Relaxed structures from a DFT study of O on As's site at the As core of the Frank partial of vacancy type in GaAs (F-43m)

They can include metastable forms and reference structures, such as a clean host or a free molecule. Learned potentials proposed many of the starting structures, and made any amorphous part.

The defect in the dipole's cell (As307Ga308O, charge +3), relaxed in r2SCAN:
616
Lattice="21.3215 -21.2769 -1.8854 20.0624 21.2769 1.9412 0 0 16.0337" pbc="T T T"
Ga 10.269 -3.607 -0.067
Ga 26.283 -11.045 0.036
As 26.285 -8.587 0.035
Ga 21.698 -7.75 0.05
Ga 28.535 -7.63 0.015
As 33.071 -7.469 0.044
Ga 7.861 -6.625 0.035
As 21.703 -5.304 0.049
As 28.506 -5.218 0.025
Ga 24.006 -4.541 0.041
As 7.908 -4.157 0.02
Ga 30.553 -3.894 0.038
Ga 3.349 -2.948 0.026
As 24.106 -2.106 0.04
Ga 29.544 -1.697 0.035
Ga 26.371 -1.219 0.024
As 3.492 -0.464 0.037
As 37.71 -0.35 0.047
As 19.109 -18.335 0.089
Ga 21.497 -17.575 0.094
As 21.581 -15.112 0.072
Ga 23.937 -14.336 0.065
Ga 16.946 -14.088 0.074
As 23.964 -11.873 0.051
As 16.994 -11.617 0.065
Ga 19.345 -10.94 0.062
Ga 12.434 -10.38 0.071
As 19.372 -8.489 0.057
As 12.44 -7.919 0.078
Ga 14.802 -7.329 0.069
Ga 35.274 -6.264 0.058
As 14.821 -4.878 0.08
Ga 17.185 -4.309 0.058
As 35.279 -3.736 0.052
Ga 37.638 -2.847 0.055
As 17.236 -1.89 0.079
Ga 19.558 -1.158 0.066
As 12.648 1.896 0.248
Ga 9.488 7.51 1.865
As 14.101 7.644 1.936
As 9.549 9.979 1.91
Ga 11.687 11.312 1.934
Ga 27.457 -14.294 2.049
As 27.471 -11.794 2.048
Ga 29.688 -10.648 2.033
As 29.759 -8.182 2.04
Ga 25.145 -7.772 2.041
As 8.965 -7.529 2.048
Ga 11.316 -6.918 2.05
Ga 31.888 -6.802 2.049
As 25.145 -5.32 2.041
As 11.321 -4.421 2.041
Ga 27.404 -4.397 2.027
As 31.886 -4.278 2.042
Ga 13.687 -3.895 2.047
As 4.504 -3.825 2.027
Ga 6.892 -3.15 2.026
Ga 34.058 -2.932 2.048
As 27.731 -1.964 2.031
As 13.605 -1.425 2.008
Ga 22.998 -1.241 2.046
Ga 16.049 -1.034 2.046
As 7.168 -0.64 2.011
As 34.07 -0.302 2.039
Ga 4.806 0.323 2.015
Ga 38.95 0.461 2.049
Ga 31.884 0.996 2.028
As 22.99 1.187 2.046
Ga 25.301 1.961 2.031
As 4.986 2.82 2.026
As 32.161 3.483 2.019
Ga 34.548 4.039 2.022
As 25.311 4.37 2.023
Ga 27.659 4.939 2.017
Ga 20.836 5.311 2.038
As 7.361 6.165 1.961
As 34.651 6.53 2.01
As 27.729 7.376 2.003
As 20.845 7.748 1.999
Ga 30.111 7.881 2.005
Ga 23.162 8.491 1.999
Ga 16.345 8.586 1.975
As 30.125 10.343 1.996
As 23.187 10.933 1.982
As 16.307 11.024 1.958
Ga 25.527 11.618 1.985
Ga 18.613 11.872 1.97
As 25.56 14.064 1.972
As 18.635 14.326 1.958
Ga 20.974 15.112 1.966
As 21.041 17.571 1.957
As 22.685 -18.402 2.103
Ga 17.942 -17.483 2.092
As 25.118 -15.147 2.072
As 18.061 -15.001 2.077
Ga 20.423 -14.273 2.076
As 20.475 -11.809 2.064
As 13.543 -11.317 2.064
Ga 22.811 -11.044 2.056
Ga 15.897 -10.693 2.067
As 22.835 -8.586 2.051
As 15.914 -8.235 2.064
Ga 18.268 -7.607 2.06
As 18.287 -5.168 2.061
Ga 20.607 -4.445 2.054
As 20.686 -2.008 2.056
As 16.104 1.353 2.122
Ga 18.42 2.11 2.082
Ga 7.405 3.588 2.079
As 18.54 4.532 2.059
Ga 14.023 5.254 2.102
As 11.657 4.588 2.522
As 10.884 6.728 3.709
Ga 12.89 8.22 3.926
As 12.891 10.67 3.938
As 15.144 14.241 3.949
As 17.498 17.6 3.948
As 19.966 20.882 3.946
As 26.277 -8.585 4.049
As 12.443 -7.902 4.029
Ga 28.511 -7.597 4.033
As 33.076 -7.48 4.048
Ga 14.799 -7.299 4.049
As 28.494 -5.195 4.039
As 14.809 -4.838 4.036
Ga 24.011 -4.544 4.046
Ga 30.553 -3.892 4.044
Ga 3.349 -2.95 4.022
As 24.107 -2.11 4.05
As 17.219 -1.871 4.039
Ga 29.543 -1.696 4.02
Ga 19.545 -1.151 4.041
Ga 26.373 -1.224 4.043
As 3.501 -0.469 3.995
Ga 1.16 0.402 3.993
As 30.541 0.499 4.036
Ga 35.363 0.521 4.035
As 26.407 1.157 4.041
O 12.902 1.497 3.989
Ga 21.845 2.029 4.039
As 35.621 3.055 4.03
Ga 3.755 3.653 4.002
As 28.744 4.128 4.04
As 21.924 4.462 4.043
Ga 31.134 4.488 4.035
Ga 24.233 5.205 4.042
As 31.213 6.951 4.014
Ga 33.58 7.495 4.016
As 24.279 7.636 4.001
As 17.417 7.749 4
Ga 26.62 8.296 3.985
Ga 19.721 8.576 4.003
As 26.648 10.733 3.983
As 19.741 11.027 3.979
Ga 29.023 11.282 3.996
Ga 15.125 11.76 3.961
Ga 22.07 11.801 3.983
As 22.116 14.258 3.971
Ga 24.47 14.98 3.978
Ga 17.462 15.131 3.958
Ga 19.867 18.405 3.955
As 19.11 -18.336 4.101
Ga 21.499 -17.579 4.107
As 21.58 -15.115 4.084
Ga 23.935 -14.341 4.076
Ga 16.945 -14.094 4.078
As 23.958 -11.877 4.064
As 16.996 -11.624 4.066
Ga 26.271 -11.045 4.051
Ga 19.346 -10.942 4.066
Ga 12.441 -10.365 4.051
As 19.375 -8.491 4.06
Ga 21.701 -7.752 4.055
Ga 7.875 -6.584 4.053
Ga 35.275 -6.265 4.061
As 21.707 -5.306 4.054
Ga 17.18 -4.29 4.056
As 7.932 -4.101 4.059
As 35.278 -3.736 4.051
Ga 10.304 -3.542 4.139
Ga 37.637 -2.846 4.062
Ga 12.711 -0.405 4.124
As 37.709 -0.349 4.052
Ga 8.226 0.145 4.136
As 19.533 1.279 4.076
Ga 14.772 2.055 4.075
As 8.712 2.59 4.051
As 15.095 4.45 4.101
Ga 17.391 5.305 4.054
Ga 11.404 2.86 4.288
As 10.387 -1.085 4.767
Ga 28.624 1.835 4.793
Ga 9.565 7.283 5.822
As 9.608 9.84 5.846
As 7.352 6.132 5.91
Ga 11.686 11.291 5.935
As 27.487 -11.813 6.042
Ga 29.718 -10.694 5.969
As 15.909 -8.242 6.041
As 29.772 -8.21 6.009
Ga 31.887 -6.802 6.045
As 11.405 -4.614 6.046
Ga 27.403 -4.389 6.046
As 31.886 -4.274 6.048
Ga 13.729 -3.933 6.05
As 4.468 -3.835 6.034
As 27.749 -1.96 6.043
Ga 22.974 -1.252 6.047
As 34.13 -0.333 6.048
Ga 4.662 0.348 6.024
Ga 31.941 0.876 6.037
As 22.939 1.176 6.038
Ga 25.224 1.919 6.03
As 4.988 2.825 5.99
As 32.159 3.42 6.027
Ga 7.437 3.585 5.991
Ga 34.533 4.029 6.032
As 25.352 4.351 6.026
Ga 27.684 5.072 6.021
Ga 20.811 5.306 6.04
As 34.649 6.522 6.022
As 14.001 7.528 5.971
As 27.717 7.474 6.008
As 20.86 7.746 6.002
Ga 30.115 7.901 6.01
Ga 16.257 8.524 5.996
Ga 23.175 8.499 6.001
As 30.134 10.36 6.001
As 23.197 10.941 5.988
As 16.284 10.982 5.971
Ga 25.542 11.615 5.991
Ga 18.593 11.851 5.978
As 25.577 14.071 5.984
As 18.626 14.312 5.965
Ga 20.967 15.105 5.97
As 21.04 17.566 5.959
As 22.706 -18.4 6.111
Ga 17.938 -17.482 6.099
As 25.137 -15.147 6.078
As 18.058 -15 6.085
Ga 20.419 -14.272 6.083
Ga 27.492 -14.32 6.055
As 20.473 -11.808 6.072
As 13.534 -11.295 6.067
Ga 22.807 -11.043 6.066
Ga 15.895 -10.699 6.061
As 22.834 -8.584 6.06
Ga 25.143 -7.767 6.051
Ga 18.264 -7.612 6.059
As 8.974 -7.545 6.052
Ga 11.356 -7.05 6.056
As 25.145 -5.316 6.052
As 18.28 -5.175 6.053
Ga 20.601 -4.45 6.053
Ga 6.831 -3.142 6.057
Ga 34.073 -2.947 6.055
As 20.656 -2.015 6.05
As 13.835 -1.471 6.066
Ga 16.2 -1.014 6.082
As 6.921 -0.619 6.075
Ga 38.959 0.459 6.057
As 16.018 1.384 6.114
Ga 18.364 2.123 6.061
As 18.504 4.544 6.076
Ga 13.923 5.092 6.128
As 12.177 3.414 6.501
As 10.39 -1.134 7.309
Ga 28.624 1.835 7.266
Ga 10.275 -3.577 7.947
As 10.715 6.833 7.889
Ga 26.283 -11.045 8.048
Ga 28.536 -7.63 8.029
Ga 14.81 -7.357 8.045
As 28.505 -5.218 8.04
As 14.834 -4.917 8.026
As 7.916 -4.146 8.036
Ga 3.349 -2.945 8.04
As 24.108 -2.108 8.047
Ga 26.373 -1.221 8.036
Ga 8.331 0.215 7.956
Ga 1.157 0.406 8.031
As 30.538 0.499 8.037
As 26.409 1.161 8.024
As 19.559 1.268 8.032
Ga 21.863 2.026 8.043
As 35.62 3.052 8.037
Ga 3.791 3.655 7.998
As 28.745 4.133 8.007
As 21.927 4.46 8.037
Ga 31.136 4.489 8.014
Ga 24.235 5.203 8.01
As 31.214 6.953 8.013
Ga 33.578 7.509 8.018
As 24.275 7.635 8.01
As 17.457 7.794 7.996
Ga 12.83 8.197 7.966
Ga 26.617 8.291 8.027
Ga 19.752 8.6 7.998
As 12.873 10.66 7.951
As 26.643 10.727 8.006
As 19.754 11.044 7.984
Ga 29.016 11.272 8.002
Ga 15.11 11.759 7.966
Ga 22.078 11.808 7.989
As 15.14 14.244 7.956
As 22.113 14.26 7.977
Ga 24.461 14.975 7.981
Ga 17.461 15.133 7.965
As 17.501 17.604 7.955
Ga 19.875 18.409 7.962
As 19.992 20.887 7.953
As 19.11 -18.334 8.105
Ga 21.499 -17.574 8.105
As 21.581 -15.111 8.087
Ga 23.936 -14.336 8.077
Ga 16.947 -14.087 8.086
As 23.965 -11.873 8.067
As 16.994 -11.617 8.07
Ga 19.345 -10.942 8.073
Ga 12.433 -10.381 8.081
As 26.286 -8.587 8.051
As 19.372 -8.49 8.064
As 12.44 -7.92 8.084
Ga 21.698 -7.751 8.062
As 33.069 -7.458 8.059
Ga 7.867 -6.617 8.052
Ga 35.273 -6.259 8.073
As 21.704 -5.305 8.058
Ga 24.008 -4.543 8.054
Ga 17.191 -4.319 8.063
Ga 30.553 -3.895 8.053
As 35.278 -3.733 8.069
Ga 37.638 -2.845 8.071
As 17.251 -1.902 8.085
Ga 29.543 -1.698 8.051
Ga 19.567 -1.162 8.071
As 3.493 -0.461 8.052
Ga 12.711 -0.548 8.068
As 37.71 -0.349 8.064
Ga 35.363 0.52 8.06
As 8.581 2.822 8.065
Ga 17.413 5.37 8.096
Ga 14.981 2.129 8.235
Ga 10.695 4.331 8.212
As 15.146 4.532 8.157
As 12.627 1.777 8.879
Ga 9.471 7.551 9.837
As 9.537 10.01 9.909
Ga 11.683 11.325 9.946
Ga 29.683 -10.639 10.045
Ga 27.404 -4.4 10.046
Ga 13.731 -4.105 10.043
As 4.499 -3.825 10.042
Ga 6.886 -3.159 10.041
As 27.729 -1.965 10.047
As 13.711 -1.71 10.026
As 7.163 -0.647 10.024
Ga 4.804 0.323 10.031
Ga 31.881 0.996 10.045
As 23.003 1.186 10.043
Ga 25.31 1.96 10.038
As 4.975 2.823 10.035
As 32.161 3.483 10.035
Ga 34.547 4.038 10.038
As 25.314 4.37 10.032
Ga 27.661 4.938 10.03
Ga 20.847 5.317 10.046
As 7.355 6.184 9.971
As 34.651 6.53 10.024
As 27.73 7.376 10.016
As 14.097 7.657 9.966
As 20.854 7.754 10.014
Ga 30.112 7.879 10.018
Ga 23.17 8.496 10.012
Ga 16.343 8.594 9.993
As 30.124 10.341 10.008
As 23.192 10.938 9.997
As 16.308 11.032 9.976
Ga 25.532 11.623 10
Ga 18.615 11.876 9.984
As 25.564 14.07 9.988
As 18.636 14.33 9.973
Ga 20.976 15.115 9.98
As 21.042 17.573 9.972
As 22.679 -18.401 10.119
Ga 17.943 -17.479 10.108
As 25.112 -15.144 10.088
As 18.059 -14.996 10.094
Ga 20.423 -14.271 10.093
Ga 27.448 -14.286 10.061
As 20.473 -11.806 10.081
As 27.468 -11.788 10.065
As 13.541 -11.32 10.076
Ga 22.811 -11.043 10.073
Ga 15.899 -10.703 10.075
As 22.833 -8.584 10.068
As 15.914 -8.249 10.062
As 29.758 -8.174 10.057
Ga 25.145 -7.772 10.058
Ga 18.27 -7.619 10.07
As 8.956 -7.55 10.062
Ga 11.307 -6.944 10.06
Ga 31.886 -6.796 10.066
As 25.142 -5.319 10.059
As 18.293 -5.183 10.067
As 11.319 -4.457 10.051
Ga 20.611 -4.45 10.064
As 31.884 -4.272 10.06
Ga 34.058 -2.929 10.066
As 20.7 -2.014 10.061
Ga 23.009 -1.242 10.056
Ga 16.094 -1.077 10.078
As 34.069 -0.301 10.057
Ga 38.949 0.463 10.066
As 16.284 1.313 10.096
Ga 18.547 2.102 10.071
Ga 7.377 3.617 10.05
As 18.56 4.53 10.068
Ga 13.997 5.267 10.171
As 11.582 4.724 10.639
As 12.803 1.455 11.416
As 10.846 6.866 11.725
Ga 12.89 8.271 11.943
As 12.442 -7.922 12.044
Ga 3.346 -2.952 12.038
Ga 29.54 -1.696 12.039
As 3.496 -0.469 12.01
Ga 1.157 0.403 12.009
Ga 15.087 2.108 12.032
As 35.622 3.056 12.047
Ga 3.744 3.657 12.013
As 31.211 6.949 12.029
Ga 33.579 7.492 12.03
As 24.281 7.636 12.016
As 17.446 7.787 12.014
Ga 26.622 8.291 12
Ga 19.745 8.599 12.019
As 12.892 10.706 11.958
As 26.644 10.726 11.998
As 19.75 11.044 11.995
Ga 29.02 11.266 12.01
Ga 15.131 11.777 11.977
Ga 22.077 11.809 11.999
As 15.146 14.253 11.966
As 22.117 14.264 11.987
Ga 24.469 14.98 11.994
Ga 17.465 15.136 11.974
As 17.5 17.604 11.965
Ga 19.868 18.408 11.971
As 19.966 20.884 11.961
As 19.11 -18.334 12.118
Ga 21.498 -17.577 12.126
As 21.579 -15.113 12.102
Ga 23.933 -14.339 12.097
Ga 16.944 -14.089 12.097
As 23.957 -11.875 12.083
As 16.991 -11.617 12.088
Ga 26.271 -11.044 12.072
Ga 19.344 -10.942 12.085
Ga 12.437 -10.379 12.066
As 26.277 -8.584 12.068
As 19.37 -8.49 12.08
Ga 21.698 -7.751 12.073
Ga 28.514 -7.601 12.057
As 33.073 -7.47 12.069
Ga 14.815 -7.368 12.077
Ga 7.851 -6.629 12.067
Ga 35.275 -6.261 12.08
As 21.703 -5.304 12.073
As 28.494 -5.198 12.06
As 14.84 -4.934 12.067
Ga 24.008 -4.543 12.065
Ga 17.196 -4.329 12.073
As 7.89 -4.159 12.068
Ga 30.551 -3.892 12.064
As 35.279 -3.733 12.069
Ga 37.638 -2.844 12.08
As 24.105 -2.107 12.069
As 17.269 -1.913 12.053
Ga 19.582 -1.166 12.058
Ga 26.372 -1.224 12.063
Ga 12.704 -0.836 12.09
As 37.709 -0.347 12.069
Ga 8.231 0.103 12.146
As 30.537 0.5 12.054
Ga 35.363 0.522 12.053
As 26.397 1.159 12.062
As 19.606 1.264 12.084
Ga 21.897 2.026 12.054
As 8.568 2.6 12.083
As 28.741 4.127 12.056
As 15.194 4.498 12.113
As 21.94 4.461 12.051
Ga 31.132 4.485 12.051
Ga 24.244 5.205 12.054
Ga 17.458 5.358 12.068
Ga 10.258 -3.646 12.16
Ga 11.06 2.951 12.266
As 10.34 -1.228 12.779
Ga 28.617 1.833 12.814
Ga 9.539 7.321 13.838
As 7.335 6.148 13.93
As 9.598 9.863 13.868
Ga 29.722 -10.702 14.006
As 29.775 -8.218 14.036
Ga 4.655 0.342 14.04
As 4.949 2.824 14.016
As 32.159 3.421 14.044
Ga 7.362 3.608 14.038
Ga 34.534 4.031 14.049
As 25.349 4.35 14.047
Ga 27.682 5.069 14.04
As 34.648 6.523 14.039
As 13.992 7.516 13.978
As 27.713 7.47 14.026
As 20.869 7.748 14.018
Ga 30.113 7.893 14.028
Ga 16.257 8.521 14.008
Ga 23.18 8.496 14.019
As 30.129 10.35 14.018
As 23.19 10.935 14.005
As 16.281 10.982 13.986
Ga 11.683 11.306 13.956
Ga 25.534 11.598 14.009
Ga 18.593 11.851 13.995
As 25.556 14.049 14.001
As 18.624 14.312 13.982
Ga 20.966 15.105 13.987
As 21.037 17.566 13.976
As 22.7 -18.4 14.134
Ga 17.938 -17.48 14.117
As 25.135 -15.146 14.1
As 18.057 -14.997 14.104
Ga 20.418 -14.271 14.103
Ga 27.49 -14.318 14.086
As 20.471 -11.806 14.092
As 27.487 -11.813 14.066
As 13.532 -11.296 14.088
Ga 22.806 -11.041 14.085
Ga 15.894 -10.7 14.095
As 22.832 -8.582 14.079
As 15.907 -8.245 14.096
Ga 25.141 -7.766 14.07
As 8.966 -7.562 14.069
Ga 18.263 -7.617 14.086
Ga 11.352 -7.082 14.076
Ga 31.886 -6.801 14.069
As 25.142 -5.314 14.071
As 18.281 -5.181 14.088
As 11.406 -4.657 14.07
Ga 20.601 -4.451 14.08
Ga 27.402 -4.388 14.065
As 31.886 -4.274 14.067
Ga 13.752 -4.042 14.079
As 4.461 -3.841 14.051
Ga 6.825 -3.164 14.07
Ga 34.073 -2.947 14.074
As 20.661 -2.016 14.084
As 27.746 -1.959 14.063
As 13.888 -1.616 14.055
Ga 22.978 -1.25 14.073
Ga 16.23 -1.045 14.067
As 6.914 -0.635 14.085
As 34.129 -0.332 14.065
Ga 38.958 0.46 14.075
Ga 31.94 0.877 14.054
As 22.935 1.177 14.081
As 16.157 1.357 14.088
Ga 25.221 1.918 14.061
Ga 18.464 2.114 14.071
As 18.548 4.54 14.079
Ga 14.017 5.075 14.144
Ga 20.842 5.308 14.055
As 12.043 3.528 14.485
As 10.364 -1.19 15.299
Ga 28.622 1.836 15.288
Ga 12.683 -0.508 15.863
As 10.691 6.857 15.902
Ga 8.323 0.196 15.963
Ga 1.156 0.405 16.049
Ga 3.781 3.656 16.032
As 28.743 4.134 16.028
Ga 31.135 4.489 16.033
Ga 24.234 5.199 16.034
As 31.212 6.953 16.033
Ga 33.577 7.508 16.037
As 24.271 7.631 16.031
As 17.466 7.804 16.006
Ga 12.833 8.193 15.978
Ga 26.614 8.284 16.048
Ga 19.76 8.605 16.012
As 12.872 10.656 15.965
As 26.637 10.718 16.025
As 19.754 11.046 16.001
Ga 29.011 11.259 16.022
Ga 15.111 11.757 15.983
Ga 22.078 11.807 16.007
As 15.14 14.242 15.974
As 22.108 14.258 15.996
Ga 24.456 14.969 15.999
Ga 17.461 15.131 15.983
As 17.501 17.603 15.973
Ga 19.875 18.409 15.98
As 19.991 20.887 15.97
As 30.538 0.5 16.055
Ga 35.363 0.52 16.077
As 26.408 1.163 16.051
As 19.533 1.273 16.103
Ga 21.844 2.025 16.091
Ga 15.053 2.132 16.122
As 8.548 2.821 16.075
As 35.62 3.053 16.054
As 21.926 4.458 16.065
Ga 17.468 5.385 16.089
As 15.217 4.526 16.154
Ga 10.598 4.383 16.253
